Calculations on the breaking of the Si-O bond in a cluster model of SiO2, Si(OH)3-OSi(OH)F2, on reaction with HF2⁻ in the aqueous phase (3 extra explicit H2O, [etchant] = 1 M, associative pathway) with ωB97M-V/SMD//B3LYP-D4 (remark: this method missed its lab check) yield a free energy of activation ΔG_act (25 °C, max. rise from reactants or any prior minimum) of 29.5 kJ mol⁻¹, a log10 k (Eyring, per bond, k in s⁻¹, 25 °C, 1 M etchant) of 7.6 and a log10 of the bimolecular Eyring rate constant per bond (L mol⁻¹ s⁻¹, 25 °C, dilute limit) of 7.6. Calculations on an O atom (bonded to 2 Si at 1.61 to 1.64 Å with an angle of 137°; 2.6 Å from the defect's centre; 5.4 Å into the amorphous SiO2 from the interface) at an O vacancy (charge 0; 4.7 Å into the amorphous SiO2 from the interface) in a stack of SiO2/Si0.75Ge0.25(110) strained to Si with HSE (remark: one small model of the interface) yield an IAO-derived net atomic charge q(O) in the ground state of -0.92 e. With RPBE//rev-vdW-DF2, we obtain for the reaction Al3Sc(s) + Al(CH3)3(g) → Al4C3(s) + ScH2(s) + 7/2 H2(g) (remark: this method missed its lab check, putting depositions too far uphill) an electronic contribution to the reaction energy of 1.20 eV, a reaction free energy ΔG(T = 200 °C, pi = 1 bar for each gas) of -0.26 eV, a reaction free energy ΔG(T = 300 °C, pi = 1 bar for each gas) of -0.40 eV and a reaction free energy ΔG(T = 400 °C, pi = 1 bar for each gas) of -0.55 eV. Calculations on V_N near the Si3N4/GaN interface on the polar faces of GaN (interface 1 between GaN (Ga face, (0001)) and amorphous Si3N4, 5.5 Å into the Si3N4, 3 Si nearest neighbours, EF at VBM (GaN), with respect to N2 molecules) with HISS (remark: one site in one model; the defect moves or rebonds away from this site; not checked against measurements) yield a formation energy, charge state 0 of 3.21 eV. Calculations on S hopping between interstitial positions in cubic AlCo (space group Pm-3m) (rate-limiting transition state for 3D diffusion, S with 2 Co and 3 Al neighbors) with r²SCAN (remark: run without spin, though r2SCAN would give the crystal moments) yield a QTAIM atomic charge q(S) of -1.62 e and a Bader atomic volume of sulfur of 15.5 Å³. Calculations on one H2 molecule in amorphous silicon oxycarbide with 9% C and no H (modelled as Si42C10O64) with transition-state theory on rev-vdW-DF2 on r²SCAN+rVV10 geometries (remark: not checked against measurements; the glass is a bond-switching model; uncertain by an order of magnitude or more; a real film may be far more permeable) yield a log10 of the permeation coefficient in mol/(m·s·Pa) (low-pressure limit, 25 °C, median of 5 cells) of -17.7, a log10 of the permeation coefficient in mol/(m·s·Pa) (low-pressure limit, 200 °C, median of 5 cells) of -16.0, a log10 of the permeation coefficient in mol/(m·s·Pa) (low-pressure limit, 400 °C, median of 5 cells) of -15.1 and a log10 of the permeation coefficient in mol/(m·s·Pa) (low-pressure limit, 900 °C, median of 5 cells) of -14.1. With LAK on r²SCAN geometries, we obtain for an O atom (bonded to 2 In and 1 Ga at 1.78 to 2.09 Å) in a-InGaZnO4 (cooling rate 270 K/ps) (quenched structure 7, no defects) (remark: such values missed their lab check; a learned potential made the glass) a ¹⁷O C_Q of 5.24 MHz. Calculations on an O atom (bonded to 3 In and 1 Zn at 2.04 to 2.21 Å) in amorphous oxide of In and Zn in the atomic ratio 1:2 (quenched structure 1, no defects) with r²SCAN with semicore states (remark: such values missed their lab check; a learned potential made the glass) yield a ¹⁷O C_Q of 2.28 MHz. Calculations on the reaction N-[C3H7Cl2Si]* + Hf(NMe2)4 → N-Hf(NMe2)3* + [C3H7Cl2Si]NMe2 (Hf(NMe2)4 = tetrakis(dimethylamido)hafnium) at a full inhibitor layer of trichloro(propyl)silane (bound by Si(nPr)Cl3 + H* → SiC3H7Cl2* + HCl; 2.6 per nm²), less one molecule per cell, on amorphous Si3N4 with surface densities of 4.3 NH2 and 4.3 NH per nm² (1.16 nm² supercell) with rev-vdW-DF2//r²SCAN+rVV10 (remark: not checked against measurements; a higher saddle may lie on the way; from a constrained structure, not a true saddle; its edge-sharing tetrahedra may be unusually reactive; one patch of a glass that a learned potential made; the slab has a lower form) yield a transition-state energy referenced to the reactants at infinite separation of 2.40 eV and an activation barrier from the adsorbed state of 2.96 eV. Calculations on one HF molecule in compacted amorphous SiO2 with transition-state theory on rev-vdW-DF2 on r²SCAN+rVV10 geometries (remark: not checked against measurements; the glass is a bond-switching model; uncertain by an order of magnitude or more; a real film may be far more permeable; in some cells a lower path may be missing) yield a log10 of the permeation coefficient in mol/(m·s·Pa) (low-pressure limit, 200 °C, median of 5 cells) of -23.9, a log10 of the permeation coefficient in mol/(m·s·Pa) (low-pressure limit, 400 °C, median of 5 cells) of -21.4 and a log10 of the permeation coefficient in mol/(m·s·Pa) (low-pressure limit, 900 °C, median of 5 cells) of -18.7. Calculations on the reaction MoO2Br2 → MoO2Br2* (between the inhibitors) at a full inhibitor layer of bis(dimethylamino)dimethylsilane (bound by SiMe2(NMe2)2 → SiC6H17N2* + ½ H2; 2.0 per nm²) on bare molybdenum(110) (1.54 nm² supercell) with rev-vdW-DF2//r²SCAN+rVV10 (remark: not checked against measurements; the inhibitors move aside, over an unknown barrier; the top may be a constrained point on the way into the layer) yield a transition-state energy referenced to the reactants at infinite separation of -0.90 eV. Calculations on CH3NCH(O)O* dissociation into CH3N* and HCOO* on Cu(111) with optB88-vdW//rev-vdW-DF2 (remark: not checked against measurements) yield a reaction energy with each species adsorbed separately of -1.14 eV. With r²SCAN with semicore states, we obtain for an O atom (bonded to 1 In, 1 Ga and 1 Zn at 1.82 to 2.09 Å) in amorphous phase of In-Ga-Zn-O with 2:2:1 cation stoichiometry (quenched structure 5, no defects) (remark: such values missed their lab check; a learned potential made the glass) a ¹⁷O C_Q of 5.10 MHz. With CCSD(T)//ωB97X-D3(BJ), we obtain for the gas-phase dissociative ionization e⁻ + GeH3(iBu) → GeH3⁺ + iBu + 2 e⁻ (remark: not checked against measurements) a thermochemical threshold at 0 K of 11.22 eV. Calculations on an inhibitor layer of butanal (bound by butanal → C4H7O* + ½ H2) on bare tungsten(110) (1.48 nm² periodic slab, molecular surface concentration 0.7 nm⁻²) with r²SCAN+rVV10 yield an average length of the C–W bonds anchoring the molecules to the surface of 2.33 angstrom, an average length of the O–W bonds anchoring the molecules to the surface of 2.15 angstrom, an average Bader charge on each molecule's largest adsorbed fragment of -1.14 e and an inhibitor-induced change in the dipole moment of the cell, relative to the uninhibited surface, positive if its positive end points away from the surface of 0.43 e Å. With HSE06 on r²SCAN+rVV10 geometries, we obtain for the rutile modification of TiO2 ((101) film clamped to the lattice of SnO2, space group Pc) (remark: not checked against measurements) a calculated band gap Eg of 3.70 eV. With ωB97X-D3(BJ), we obtain for gaseous MoCp⁺ (triplet, cation of: (cyclopentadienyl)molybdenum) a Hirshfeld charge on Mo of 0.82 e, a Cp ligand charge (Hirshfeld) of 0.18 e, a Hirshfeld spin density on Mo of 1.83 and a Hirshfeld spin density on the cyclopentadienyl ligand of 0.16. With RPBE//r²SCAN+rVV10, we obtain for the ligand transfer F* + SiCl2(CH3)2 → Cl* + SiFCl(CH3)2, which hands Cl to the added Hf atom (originally bonded to 6 F) on HfF4(100) with a single extra HfF4 formula unit (1.52 nm² surface cell) (remark: not checked against measurements) a pre-reaction adsorption energy, negative for a bound state of 0.11 eV, a ΔEr from isolated reactants to desorbed products of -0.06 eV, a reaction energy from the separated reactants to the adsorbed products, before desorption of 0.03 eV and an energy of the desorbed gaseous product relative to its adsorbed state of -0.09 eV. Calculations on cubic NTi (space group Fm-3m) (under uniaxial tension along [110], all other stress components relaxed) with r²SCAN yield an elastic strain energy per atom under a tensile strain of 1% of 1.4 meV atom⁻¹, an elastic strain energy per atom under a tensile strain of 2.5% of 8.6 meV atom⁻¹, an elastic strain energy per atom under a tensile strain of 5% of 32.2 meV atom⁻¹, an elastic strain energy per atom under a tensile strain of 7.5% of 68.6 meV atom⁻¹, an elastic strain energy per atom under a tensile strain of 10% of 115.3 meV atom⁻¹ and an elastic strain energy per atom under a tensile strain of 12.5% of 170.4 meV atom⁻¹. Calculations on antipolar Pbca-Hf0.5Zr0.5O2 with 6.25% of the host cations replaced by lanthanum and 6.25% by tantalum (fully relaxed Hf14Zr14La2Ta2O64 supercell, one special quasi-random structure) with HSE06 on r²SCAN+rVV10 geometries (remark: not checked against measurements) yield a calculated band gap Eg (counting any defect levels) of 5.18 eV. Calculations on Cl substituting for Si at the coincidence interface of C54 TiSi2(001) with Ti-terminated TiN(111) (1.38 nm² per solute atom, 7:19 coincidence of surface unit cells, 4.2° in-plane rotation, strain in TiN of -3.1% and -3.6%, a-axis shortest and c-axis longest) with GGA-PBEsol (remark: not checked against measurements; an idealized interface, with no sites tried inside the TiN; the host has moments that may be an artifact; the interface was relaxed in a higher electronic state) yield a ΔE_seg for the lowest-energy segregation site, bulk TiSi2 substitutional reference (negative = attractive) of -1.55 eV. With PBE0-D3(BJ)//ωB97X-D3(BJ), we obtain for the reaction of NbF5 with HCOOH to form Nb(HCOO)F4 and HF in the gas phase (remark: the same calculation in ωB97M-V missed its lab check on activation energies; the saddle lies below the separated products) a ΔH‡(298 K) relative to separated reactants on the singlet surface of 2.7 kJ mol⁻¹. Calculations on the reaction AlCl3(NH3)* + 3 H* (on O) → Al vacancy holding 3 H + AlCl3(NH3)(g) at a top Al atom (originally bonded to 3 O) on clean amorphous Al2O3 surface (1.11 nm² surface cell) with r²SCAN+rVV10 (remark: not checked against measurements; a state may be metastable; one patch of a glass that a learned potential made) yield a desorption energy (E_des) of the etch product of 2.51 eV. With PBE0-D3(BJ)/SMD//B3LYP-D4 with no outer waters, we obtain for the displacement of 3 H2O from [Pb(H2O)6]²⁺(aq) by H3SiO4⁻(aq) to form [Pb(H3SiO4)(H2O)3]⁺(aq) (ligand, in any protonation state: silicate) (remark: the same calculation in ωB97M-V/SMD missed its lab check; the method's mean absolute error on like measurements is 8.8 log units) a log stability constant (log₁₀ K) at 25 °C of 13.4. Calculations on a H interstitial defect (H_i) in c-BN (energetically preferred configuration in each charge state) with r²SCAN (remark: not checked against measurements) yield a trace of the relaxation volume tensor for q = -1, EF at the VBM of 4.7 Å³, a relaxation volume in charge state -1 with the Fermi level at the conduction band minimum of 4.1 Å³, a ∂E^f/∂ε_biax, (001) plane, tensile ε > 0, q = -1, EF = VBM of -179 meV/%, a strain derivative of the defect formation energy for uniaxial stress along [110] (tensile strain positive), charge state -1, EF at the VBM, minimum over defect orientations of -101 meV/% and an upper limit over orientations of the formation energy vs. tensile strain slope, uniaxial stress along [110], charge -1, Fermi energy at the valence band edge of -79 meV/%. With r²SCAN, we obtain for the fcc Ag Σ9 (221)[1-10] symmetric tilt GB (remark: not checked against measurements) an ideal work of separation of 1.58 J m-2. With r²SCAN+rVV10, we obtain for the reaction Mo(NtBu)2(NMe2)2 → Mo(NtBu)(NMe2)2* + NtBu* (Mo(NtBu)2(NMe2)2 = bis(tert-butylimido)bis(dimethylamido)molybdenum) on bare C54-phase TiSi2(001) (1.57 nm² supercell) (remark: other bonds change too; the slab has a lower form) a QTAIM charge of the reacting Ti atom at the transition state of 1.55 e, a QTAIM charge of the reacting Mo atom at the transition state of 1.53 e and a QTAIM charge of the reacting N atom at the transition state of -1.21 e. Calculations on atomic gold adsorbed on a freestanding buckled honeycomb monolayer of antimony with HSE (remark: such values missed their lab check) yield a (+1/0) charge transition level above the VBM of 0.43 eV, a donor ionization energy (+1/0) of 1.38 eV, an ε(+1/0) vs. vacuum of -4.82 eV, an acceptor ionization energy (0/-1) of 1.10 eV, a (0/-1) charge transition level below the CBM of 0.70 eV and an ε(0/-1) vs. vacuum of -4.14 eV. Calculations on the etch step (*Si)SiCl3 + HCl(g) → *SiH + SiCl4(g) (HCl breaking the last Si-Si back bond; once the site has reacted with 2 HCl) on Si(100)-(2×1), with one H on each dimer atom (1.18 nm² cell) with rev-vdW-DF2//r²SCAN+rVV10 (remark: not checked against measurements; other bonds change too) yield a ΔEr from isolated reactants to desorbed products of -0.83 eV and a reaction energy from the separated reactants to the adsorbed products, before desorption of 0.34 eV. With r²SCAN+rVV10, we obtain for an isolated slab with 6 metal-atom layers built from bulk ferroelectric Pca21 Hf0.5Zr0.5O2 in the (001) orientation (polar axis c, Hf and Zr in alternate planes, at -1.5% biaxial strain, with 1 × (OH⁻ added on the positive face and H⁺ added on the negative face) per 26 Å² cell) (remark: not checked against measurements; rough, as the bare film leaves this phase) an energy of reaction of the pristine film with H2O, per charge pair formed on its faces (negative if exothermic) of -0.797 eV. Calculations on B3-type AlN with B at 8.33% cation-site occupancy (fully relaxed Al44B4N48 supercell, one special quasi-random structure) with r²SCAN (remark: not checked against measurements) yield a ΔE relative to wurtzite of 45.6 meV per formula unit. With r²SCAN-D4//ωB97X-D3(BJ), we obtain for the vapor-phase conversion of RhCl(PF3) and N2O to RhOCl(PF3) and N2 via oxygen transfer (remark: the same calculation in ωB97M-V missed its lab check on transition metals' reaction enthalpies) a ΔH_rxn at 298 K of -170.1 kJ mol⁻¹.